Computed values

r2SCAN meta-GGA gives Ba3AgTaO6 [R-3c] a net magnetic moment of 0.00 μB per atom.
DFT (PBEsol) gives HfSiAs [P4/nmm] a net magnetic moment of 0.00 μB per atom.
r2SCAN meta-GGA predicts that TaCo2Ni [Ama2] (remark: the magnetic order is undecided) has a net magnetic moment of 0.00 μB per atom.
r2SCAN meta-GGA predicts that β-MoB2 has a net magnetic moment of 0.00 μB per atom.
r2SCAN+rVV10 predicts that BiSiI [P3m1] has a net magnetic moment of 0.00 μB per atom.
r2SCAN+rVV10 gives Zn2(BO3)(OH) [P21] a net magnetic moment of 0.00 μB per atom.
DFT (PBE) predicts that Ca3Al2Ge2 [Immm] has a net magnetic moment of 0.00 μB per atom.
DFT (PBE) gives BaYGa2 [Pmmn] a net magnetic moment of 0.00 μB per atom.
r2SCAN meta-GGA predicts that Sc3RuOs2P3 [Amm2] has a net magnetic moment of 0.00 μB per atom.
r2SCAN meta-GGA predicts that Y3Ni3Al3H [P-6] has a net magnetic moment of 0.00 μB per atom.
r2SCAN meta-GGA predicts that MgGa2O4 [R3m] has a net magnetic moment of 0.00 μB per atom.
r2SCAN meta-GGA gives PrRu3B2 [P6/mmm] (remark: 4f moments left out) a net magnetic moment of 0.00 μB per atom.
DFT (PBEsol) predicts that ZrGeSb [Pnma] has a net magnetic moment of 0.00 μB per atom.
r2SCAN+D4 predicts that LaTeBr [Pmmn] has a net magnetic moment of 0.00 μB per atom.
r2SCAN meta-GGA gives ScGe [Cmcm] a net magnetic moment of 0.00 μB per atom.
r2SCAN meta-GGA gives Ba2Pt2Ag [Cmce] a net magnetic moment of 0.00 μB per atom.
r2SCAN+rVV10 predicts that defect chalcopyrite HgGa2Te4 [I-4] has a net magnetic moment of 0.00 μB per atom.
r2SCAN meta-GGA gives Heusler MgPd2In a net magnetic moment of 0.00 μB per atom.
r2SCAN meta-GGA gives Rb2ZrO3 [C2/m] a net magnetic moment of 0.00 μB per atom.
r2SCAN meta-GGA predicts that Cu3PS4 [Pmn21] has a net magnetic moment of 0.00 μB per atom.
r2SCAN+rVV10 gives SnGeTe2 [R3m] a net magnetic moment of 0.00 μB per atom.
r2SCAN+rVV10 gives Li8HgCd3Cl16 [C2/m] a net magnetic moment of 0.00 μB per atom.
r2SCAN meta-GGA predicts that VRh [Cmmm] (remark: the magnetic order is undecided) has a net magnetic moment of 0.00 μB per atom.
r2SCAN+rVV10 gives BiNiSe [P2_13] a net magnetic moment of 0.03 μB per atom.